DFT results

| Compound | Symmetry | System | Functional | Surface energy γ [J m⁻²] |
|---|---|---|---|---|
| La2PdNiCu (010) surface | P21/m | 14.5 Å slab | PET-OMat-S (machine-learned potential) | 0.94 |